Formula; Space group; System; Theory; Remark; Highest zone-center phonon [cm-1]
CoNiAl; I4mm; -; GGA-PBEsol; without LO-TO splitting; 333
ordered Hf1.5Ti0.5BiAs; P3m1; -; PET-OMAD-S (machine-learned potential); without LO-TO splitting; 278
SrGa2P2; P63/mmc; -; GGA-PBEsol; without LO-TO splitting; 310
LaCe5IrSe2; Amm2; -; MACE-MPA-0 (machine-learned potential); without LO-TO splitting; 128
C8H7BrO2Ru; P-1; at 6 gigapascals; PET-MAD-S 1.6+D3(BJ) (machine-learned potential); without LO-TO splitting; 3337
Ge4STe3; R3m; -; SevenNet-0 (machine-learned potential); without LO-TO splitting; 193
LiGaS2; I-42d; -; PET-OMat-S+D3(BJ) (machine-learned potential); without LO-TO splitting; 406
Na2MgCuF6; R3; -; SevenNet-0 (machine-learned potential); without LO-TO splitting; 452
NbAg7; Fm-3m; -; GGA-PBEsol; without LO-TO splitting; 189
magnesium metaphosphate; C2/m; -; GGA-PBEsol; without LO-TO splitting; 1245
LiSbS; P21/m; -; rev-vdW-DF2; without LO-TO splitting; 394
Na2Nb2Se3O; P3m1; -; MACE-MPA-0 (machine-learned potential); without LO-TO splitting; 382